Computed values

- amorphous SiO2 surface model (OH coverage = 4.1 nm⁻²), band of the bend of OH bonded to Si (mixed with the Si-O stretch of OH bonded to Si; motion of the slab's own bonds; the 3rd highest in wavenumber of 3 such; 2 modes per cell) at the reacting site before the step O-H* + SiMe3(OMe) → O-SiMe2(OMe)* + CH4, slab model with a cell area of 1.5 nm²: r²SCAN+rVV10 (remark: not checked against measurements; one small patch, and a learned potential made the glass) infrared intensity I_⊥ (per cell, field perpendicular to the surface plane) 83 km/mol
- otherwise H-covered Si(110), band of the bend of SiH bonded to three Si (2 modes per cell) at the reacting site after the step Cl* + H* → HCl(g) (at two top atoms that face each other across a trough (Ge-Cl and Ge-H)), 1.3 nm² cell: PBEsol (remark: not checked against measurements; the product may have lower forms) infrared intensity I_⊥ (per cell, field perpendicular to the surface plane) 0.7 km/mol